Relaxed structures from a DFT study of interstitial Zn at the perfect screw dislocation in GaAs (F-43m)

They can include metastable forms and reference structures, such as a clean host or a free molecule. Learned potentials proposed many of the starting structures, and made any amorphous part.

The defect in the dipole's cell (As288Ga288Zn, charge +2), relaxed in r2SCAN:
577
Lattice="21.2493 -19.6576 2.0034 20.655 19.6576 -2.0062 0 0 16.0337" pbc="T T T"
Ga 30.112 10.229 -0.991
As 27.784 9.45 -0.779
Ga 13.835 6.889 -0.679
As 13.841 9.344 -0.748
As 25.471 6.181 -0.592
Ga 16.153 10.178 -0.598
Ga 23.124 10.26 -0.586
As 16.153 12.635 -0.557
Ga 25.431 13.558 -0.61
As 18.509 6.124 -0.513
Ga 20.818 6.965 -0.503
As 20.81 9.421 -0.542
As 23.115 12.718 -0.519
Ga 18.461 13.476 -0.476
Ga 18.534 3.671 -0.367
As 18.439 15.932 -0.321
Ga 20.738 16.787 -0.299
Ga 40.721 0.403 0.021
As 20.659 19.237 -0.031
Ga 33.903 0.35 0.086
Ga 5.789 0.484 0.109
As 25.685 -3.67 0.403
Ga 14.115 -2.955 0.383
As 5.687 2.924 0.385
Ga 35.986 3.626 0.431
Ga 27.994 -2.848 0.493
As 33.67 2.778 0.584
Ga 8.001 3.696 0.622
As 11.848 -3.882 0.69
As 8.008 6.162 0.737
Ga 11.81 -6.298 0.767
As 30.414 -6.948 0.853
Ga 31.295 6.916 0.861
As 10.337 9.394 0.99
As 31.288 9.382 0.958
As 9.459 -6.973 1.107
Ga 29.994 -0.095 1.112
As 28.975 6.099 1.113
Ga 10.327 6.934 1.068
Ga 32.743 -6.212 1.249
Ga 28.973 3.618 1.151
Ga 12.675 10.14 1.231
As 12.722 2.784 1.329
Ga 26.618 10.278 1.258
As 26.616 12.739 1.344
As 32.728 -3.759 1.36
As 15.015 6.089 1.37
Ga 24.301 6.994 1.42
As 17.323 9.377 1.421
As 24.298 9.452 1.398
Ga 14.993 13.432 1.448
Ga 7.04 -2.767 1.519
As 26.648 2.857 1.534
Ga 15.025 3.631 1.518
As 21.988 6.157 1.506
Ga 17.328 6.92 1.47
Ga 19.635 10.216 1.465
As 19.625 12.672 1.521
Ga 21.934 13.514 1.51
As 4.739 -3.639 1.576
Ga 35.038 -2.949 1.624
Ga 22.006 3.701 1.649
As 10.707 -0.568 1.659
As 19.705 2.851 1.671
As 21.9 15.968 1.676
Ga 12.94 0.368 1.917
Ga 26.585 0.401 1.915
As 17.493 -0.453 2.019
As 24.319 -0.413 1.995
Ga 2.282 0.44 1.999
Ga 19.782 0.402 1.962
As 35.008 -0.502 2.054
As 6.957 -0.332 2.092
Ga 37.291 0.374 2.063
As 20.009 -16.804 2.292
Ga 22.311 -15.951 2.306
As 22.187 -3.697 2.296
Ga 17.561 -2.907 2.277
Ga 24.486 -2.852 2.344
As 22.287 -13.496 2.447
As 19.92 -6.987 2.448
As 15.262 -3.754 2.403
As 37.182 2.819 2.386
Ga 4.534 3.732 2.407
Ga 17.633 -12.738 2.491
Ga 24.598 -12.66 2.521
As 17.623 -10.28 2.544
Ga 19.935 -9.445 2.497
Ga 15.274 -6.211 2.54
Ga 22.229 -6.151 2.455
As 15.319 -13.572 2.586
As 24.597 -10.2 2.554
As 26.916 -6.9 2.619
As 29.267 -3.615 2.639
Ga 10.607 -2.914 2.61
Ga 12.962 -9.49 2.748
Ga 26.91 -9.359 2.689
As 9.173 3.013 2.723
Ga 32.502 3.635 2.719
As 12.964 -7.037 2.767
Ga 29.251 -6.096 2.8
As 32.477 6.098 2.815
Ga 30.114 10.233 3.009
Ga 9.073 0.608 3.067
As 11.522 6.103 3.139
As 33.941 -7.076 3.239
Ga 8.289 -6.102 3.174
As 30.134 3.012 3.207
Ga 11.52 3.637 3.233
Ga 27.801 6.955 3.173
As 27.793 9.425 3.209
Ga 13.843 6.9 3.342
As 13.84 9.356 3.28
As 8.311 -3.631 3.354
Ga 31.581 -2.937 3.395
Ga 29.899 0.62 3.417
As 25.473 6.174 3.406
Ga 16.156 10.178 3.415
Ga 23.12 10.252 3.419
Ga 25.426 13.55 3.388
Ga 25.485 3.721 3.536
As 18.501 6.112 3.495
Ga 20.812 6.956 3.504
As 20.807 9.413 3.465
As 16.154 12.633 3.462
As 23.112 12.709 3.486
Ga 18.462 13.477 3.539
As 36.235 -3.772 3.602
Ga 3.544 -2.832 3.639
As 16.213 2.81 3.582
Ga 18.523 3.656 3.644
Ga 38.531 -2.913 3.71
As 23.177 2.886 3.666
As 18.435 15.932 3.699
Ga 20.733 16.789 3.718
As 38.501 -0.462 3.997
As 3.387 -0.392 3.987
As 20.929 -0.428 3.993
As 27.762 -0.365 3.999
Ga 16.256 0.37 3.968
Ga 23.194 0.439 3.962
Ga 40.778 0.404 4.019
As 20.659 19.239 4.009
As 13.93 -0.482 4.068
Ga 5.653 0.441 4.07
Ga 33.917 0.377 4.122
As 23.481 -16.768 4.288
Ga 18.834 -15.993 4.328
As 18.725 -3.729 4.296
Ga 21.021 -2.878 4.269
Ga 18.755 -6.184 4.446
As 25.68 -3.649 4.409
Ga 14.072 -2.928 4.39
As 31.694 -0.602 4.45
As 5.71 2.909 4.395
Ga 36.004 3.637 4.45
As 18.808 -13.537 4.475
As 25.763 -13.471 4.532
Ga 21.118 -12.696 4.46
As 21.107 -10.239 4.503
Ga 23.42 -9.403 4.542
As 16.448 -7.022 4.53
As 23.407 -6.945 4.484
Ga 27.987 -2.802 4.501
Ga 14.148 -12.763 4.634
Ga 16.455 -9.478 4.564
Ga 25.72 -6.108 4.579
As 33.696 2.794 4.631
Ga 28.075 -12.654 4.704
As 14.144 -10.312 4.707
As 28.078 -10.201 4.713
As 11.74 -3.666 4.675
Ga 7.996 3.834 4.682
Ga 11.756 -6.153 4.766
As 7.988 6.256 4.761
Ga 30.405 -9.429 4.944
As 30.417 -6.973 4.864
Ga 31.289 6.943 4.881
As 10.341 9.409 5
As 31.289 9.403 4.965
As 9.449 -6.957 5.118
Ga 10.333 6.951 5.074
Ga 32.771 -6.316 5.22
As 28.95 6.203 5.182
Ga 26.612 10.271 5.247
As 32.814 -3.899 5.315
Ga 28.92 3.761 5.27
Ga 12.669 10.169 5.261
As 26.603 12.729 5.344
As 12.718 2.733 5.37
As 15.013 6.067 5.383
Ga 24.302 6.989 5.425
As 17.325 9.371 5.432
As 24.295 9.446 5.401
Ga 7.059 -2.809 5.493
Ga 15.024 3.603 5.54
As 21.988 6.157 5.512
Ga 17.326 6.911 5.481
Ga 19.638 10.213 5.474
As 19.632 12.672 5.531
Ga 14.987 13.437 5.464
Ga 21.943 13.518 5.517
As 4.745 -3.654 5.575
Ga 35.083 -2.964 5.619
As 26.623 2.925 5.563
Ga 9.036 0.557 5.673
As 19.707 2.852 5.678
Ga 22.009 3.703 5.656
As 21.913 15.975 5.683
Ga 26.592 0.484 5.92
As 17.489 -0.46 5.973
As 35.146 -0.515 5.992
As 6.828 -0.388 6.023
As 24.332 -0.387 6.002
Ga 19.766 0.402 5.951
Ga 37.387 0.375 6.041
Ga 12.846 0.328 6.134
Ga 2.291 0.442 6.052
As 20.015 -16.805 6.298
Ga 22.314 -15.956 6.311
As 22.19 -3.687 6.309
Ga 17.553 -2.91 6.275
As 15.256 -3.759 6.386
Ga 24.486 -2.831 6.352
As 37.203 2.812 6.39
Ga 4.534 3.732 6.39
As 22.291 -13.501 6.454
Ga 17.635 -12.732 6.502
Ga 24.601 -12.662 6.531
Ga 19.936 -9.439 6.508
As 19.922 -6.982 6.461
Ga 15.274 -6.214 6.536
Ga 22.23 -6.143 6.466
As 15.322 -13.565 6.605
As 17.624 -10.275 6.557
As 24.59 -10.207 6.561
As 26.899 -6.932 6.618
As 29.228 -3.669 6.613
Ga 12.962 -9.48 6.725
Ga 26.908 -9.389 6.69
As 12.958 -7.025 6.715
As 9.168 2.87 6.656
Ga 32.445 3.644 6.744
Ga 29.221 -6.127 6.798
Ga 10.607 -3.016 6.821
As 32.465 6.108 6.826
As 31.672 -0.621 6.972
Ga 30.111 10.241 7.022
As 10.692 -0.59 7.081
As 11.507 6.101 7.142
Ga 8.269 -6.111 7.189
Ga 31.568 -3.048 7.204
As 30.108 2.912 7.203
Ga 11.476 3.639 7.208
Ga 27.762 7.049 7.199
As 27.774 9.488 7.227
As 33.922 -7.039 7.284
Ga 13.837 6.888 7.346
As 13.843 9.342 7.283
As 8.269 -3.653 7.392
As 25.463 6.194 7.426
Ga 16.156 10.177 7.424
Ga 23.128 10.259 7.426
Ga 25.434 13.557 7.397
As 18.513 6.123 7.506
Ga 20.823 6.963 7.514
As 20.814 9.42 7.476
As 16.154 12.634 7.471
As 23.118 12.717 7.496
Ga 18.462 13.475 7.546
As 36.223 -3.768 7.629
Ga 3.56 -2.822 7.641
As 16.242 2.815 7.601
Ga 25.474 3.741 7.577
Ga 38.52 -2.911 7.729
As 23.17 2.894 7.684
Ga 18.539 3.67 7.654
As 18.437 15.93 7.706
Ga 20.736 16.785 7.723
As 27.716 -0.406 7.928
Ga 33.82 0.318 7.919
As 38.468 -0.463 8.034
As 3.488 -0.379 8.009
As 20.905 -0.417 8.006
Ga 16.425 0.38 7.979
Ga 23.186 0.445 7.973
Ga 40.743 0.402 8.046
As 20.655 19.235 8.003
As 14.184 -0.501 8.058
Ga 5.79 0.485 8.129
Ga 29.902 0.612 8.106
As 23.479 -16.764 8.301
Ga 18.845 -15.989 8.337
As 18.716 -3.718 8.305
Ga 21.015 -2.868 8.278
As 25.677 -3.661 8.409
Ga 14.118 -2.952 8.402
As 5.689 2.926 8.404
Ga 35.982 3.612 8.44
As 18.814 -13.536 8.481
As 25.767 -13.469 8.544
Ga 21.122 -12.696 8.466
As 21.109 -10.24 8.511
As 16.439 -7.011 8.54
As 23.406 -6.948 8.491
Ga 18.749 -6.176 8.455
Ga 27.984 -2.819 8.486
Ga 14.136 -12.743 8.643
Ga 16.448 -9.47 8.574
Ga 23.42 -9.404 8.551
Ga 25.718 -6.115 8.582
As 33.671 2.741 8.597
Ga 8.003 3.699 8.64
Ga 28.073 -12.631 8.748
As 14.128 -10.28 8.714
As 28.078 -10.182 8.738
As 11.851 -3.878 8.707
Ga 11.812 -6.293 8.784
As 8.01 6.166 8.755
As 30.408 -6.953 8.867
Ga 31.295 6.971 8.89
Ga 30.411 -9.416 8.957
As 10.337 9.402 9.007
As 31.297 9.425 8.977
As 9.46 -6.962 9.121
Ga 10.329 6.941 9.085
Ga 32.72 -6.168 9.231
Ga 28.958 3.865 9.202
As 28.942 6.283 9.166
Ga 12.665 10.179 9.241
As 32.706 -3.696 9.325
As 12.724 2.786 9.348
Ga 26.612 10.302 9.274
As 15.018 6.089 9.391
Ga 24.299 7.007 9.441
As 17.327 9.378 9.442
As 24.297 9.463 9.417
As 26.615 12.758 9.359
Ga 7.042 -2.767 9.534
Ga 15.027 3.631 9.538
As 21.99 6.161 9.528
Ga 17.331 6.921 9.488
Ga 19.639 10.216 9.483
As 19.627 12.673 9.541
Ga 14.978 13.457 9.462
Ga 21.937 13.513 9.528
As 4.741 -3.64 9.589
Ga 35.034 -2.929 9.619
As 26.676 2.921 9.555
As 10.709 -0.565 9.675
As 19.711 2.854 9.696
Ga 22.011 3.705 9.675
As 21.9 15.967 9.696
Ga 12.94 0.371 9.936
Ga 26.618 0.455 9.915
As 34.926 -0.487 9.96
As 24.349 -0.385 10.006
Ga 2.279 0.439 10.025
Ga 19.79 0.407 10.008
Ga 37.237 0.37 10.033
As 17.5 -0.448 10.052
As 6.958 -0.331 10.11
As 20.016 -16.804 10.31
Ga 22.316 -15.95 10.324
As 22.198 -3.684 10.312
Ga 17.568 -2.902 10.301
As 15.268 -3.746 10.423
Ga 24.497 -2.827 10.356
As 37.179 2.815 10.393
Ga 4.535 3.733 10.425
As 22.289 -13.495 10.464
Ga 17.63 -12.741 10.505
Ga 24.598 -12.659 10.539
Ga 19.936 -9.441 10.513
As 19.925 -6.982 10.465
Ga 22.234 -6.14 10.472
As 15.315 -13.58 10.598
As 17.624 -10.281 10.56
As 24.595 -10.2 10.57
As 26.908 -6.903 10.629
Ga 15.281 -6.201 10.558
As 29.242 -3.63 10.614
Ga 10.61 -2.91 10.627
Ga 30.068 0.677 10.575
Ga 26.907 -9.36 10.704
As 9.174 3.016 10.741
Ga 32.488 3.663 10.71
Ga 12.972 -9.469 10.767
As 12.971 -7.02 10.785
Ga 29.235 -6.098 10.807
As 32.49 6.124 10.82
Ga 30.119 10.258 11.034
Ga 9.074 0.61 11.084
As 30.137 3.047 11.138
As 33.917 -7.025 11.241
Ga 8.292 -6.094 11.191
Ga 11.52 3.642 11.25
As 11.522 6.11 11.155
Ga 27.775 7.051 11.217
As 27.783 9.495 11.244
Ga 31.522 -2.87 11.322
As 13.835 9.375 11.287
As 8.314 -3.624 11.371
As 25.473 6.199 11.431
Ga 13.84 6.915 11.354
Ga 16.152 10.191 11.429
Ga 23.122 10.255 11.44
Ga 25.428 13.55 11.411
Ga 25.498 3.743 11.547
As 18.503 6.115 11.514
Ga 20.813 6.959 11.524
As 20.809 9.416 11.485
As 16.144 12.648 11.473
As 23.114 12.711 11.506
As 36.207 -3.744 11.618
As 16.215 2.812 11.6
Ga 18.455 13.485 11.553
Ga 38.509 -2.903 11.725
Ga 3.546 -2.836 11.656
As 23.196 2.896 11.692
Ga 18.523 3.658 11.663
As 18.422 15.942 11.711
Ga 20.724 16.791 11.733
As 28 -0.291 11.86
As 31.575 -0.496 12
As 38.432 -0.452 12.001
As 3.388 -0.395 12.008
As 20.984 -0.413 12.027
Ga 16.255 0.373 11.991
Ga 23.27 0.448 12.006
Ga 40.729 0.401 12.035
As 20.637 19.241 12.017
As 13.93 -0.478 12.087
Ga 5.653 0.441 12.089
Ga 33.833 0.357 12.064
As 23.482 -16.768 12.308
Ga 18.831 -15.995 12.34
As 18.743 -3.718 12.316
Ga 21.042 -2.865 12.291
As 25.708 -3.622 12.416
Ga 14.075 -2.923 12.408
As 5.71 2.91 12.413
As 18.808 -13.538 12.489
As 25.765 -13.469 12.549
Ga 21.118 -12.694 12.476
As 21.111 -10.234 12.52
As 16.458 -7.012 12.547
As 23.419 -6.931 12.499
Ga 18.766 -6.174 12.464
Ga 28.007 -2.732 12.46
Ga 36.001 3.637 12.455
Ga 14.158 -12.749 12.644
Ga 16.464 -9.468 12.58
Ga 23.424 -9.393 12.559
Ga 25.735 -6.088 12.593
As 33.699 2.79 12.602
Ga 28.077 -12.648 12.721
As 14.154 -10.298 12.721
As 28.081 -10.194 12.729
As 11.743 -3.657 12.693
Ga 7.996 3.836 12.699
Ga 11.762 -6.141 12.784
As 7.988 6.259 12.777
As 30.415 -6.954 12.874
Ga 31.31 6.96 12.89
Ga 30.406 -9.412 12.959
As 10.339 9.419 13.015
As 31.3 9.416 12.98
As 9.453 -6.938 13.139
Ga 10.333 6.959 13.09
Ga 32.754 -6.234 13.224
Ga 28.98 3.814 13.213
As 28.967 6.242 13.169
As 32.769 -3.8 13.289
Ga 12.665 10.192 13.265
Ga 26.609 10.282 13.292
As 12.716 2.735 13.385
As 15.011 6.072 13.393
Ga 24.3 6.993 13.449
As 17.323 9.376 13.443
As 24.295 9.45 13.427
As 26.602 12.737 13.377
Ga 7.06 -2.809 13.511
As 21.988 6.16 13.533
Ga 17.323 6.916 13.495
Ga 19.636 10.217 13.489
As 19.63 12.675 13.543
Ga 14.976 13.454 13.475
Ga 21.941 13.52 13.534
As 4.746 -3.654 13.594
Ga 35.048 -2.92 13.638
As 26.683 2.966 13.565
Ga 15.021 3.607 13.553
Ga 9.036 0.558 13.689
As 19.71 2.854 13.695
Ga 22.012 3.706 13.67
As 21.911 15.977 13.695
Ga 26.827 0.526 13.843
As 17.499 -0.456 13.988
As 35.023 -0.474 14.02
As 6.83 -0.388 14.039
As 24.509 -0.358 14.026
Ga 19.781 0.404 13.967
Zn 30.708 0.56 14.029
Ga 2.276 0.439 14.064
Ga 37.3 0.37 14.057
Ga 12.84 0.329 14.151
As 20.004 -16.806 14.315
Ga 22.307 -15.959 14.328
As 22.223 -3.667 14.327
Ga 17.559 -2.905 14.291
As 15.262 -3.754 14.402
Ga 24.531 -2.812 14.369
As 37.186 2.814 14.407
Ga 4.53 3.731 14.406
As 22.289 -13.501 14.47
Ga 17.637 -12.729 14.516
Ga 24.6 -12.661 14.547
Ga 19.943 -9.432 14.525
As 19.935 -6.972 14.478
Ga 22.247 -6.13 14.483
As 15.326 -13.563 14.615
As 17.63 -10.27 14.573
As 24.594 -10.203 14.577
As 26.909 -6.921 14.635
Ga 15.28 -6.209 14.552
As 29.236 -3.639 14.624
Ga 12.971 -9.47 14.74
Ga 26.912 -9.382 14.706
As 12.963 -7.017 14.732
As 9.167 2.871 14.672
Ga 32.471 3.635 14.698
Ga 29.23 -6.102 14.809
Ga 10.606 -3.014 14.839
As 32.483 6.099 14.83
As 30.176 2.765 15.019
As 10.689 -0.589 15.1
Ga 8.269 -6.108 15.214
Ga 11.475 3.64 15.223
As 11.506 6.102 15.156
Ga 27.787 6.999 15.224
As 33.91 -7.011 15.284
Ga 31.579 -3.071 15.265
As 8.269 -3.651 15.412
As 36.207 -3.748 15.638
As 16.237 2.816 15.613
Ga 25.483 3.725 15.577
Ga 38.508 -2.901 15.744
Ga 3.559 -2.824 15.658
As 31.771 -0.717 15.738
As 23.177 2.891 15.693
As 38.436 -0.453 16.042
As 3.486 -0.38 16.018
As 20.942 -0.415 16.005
As 27.846 -0.413 16.042
Ga 16.418 0.379 15.986
Ga 23.241 0.44 15.96
As 14.18 -0.504 16.07
As 23.474 -16.766 16.317
As 18.724 -3.715 16.318
Ga 21.025 -2.866 16.29
Ga 18.832 -15.992 16.354
As 18.81 -13.537 16.498
Ga 21.119 -12.698 16.482
As 21.11 -10.241 16.527
As 23.41 -6.949 16.51
Ga 18.753 -6.174 16.47
As 25.765 -13.47 16.56
Ga 16.452 -9.468 16.59
Ga 23.422 -9.405 16.567
As 16.442 -7.009 16.556
Ga 25.725 -6.123 16.602
Ga 14.146 -12.742 16.655
As 14.132 -10.28 16.728
Ga 28.071 -12.631 16.765
As 28.077 -10.181 16.755
Ga 30.408 -9.412 16.974
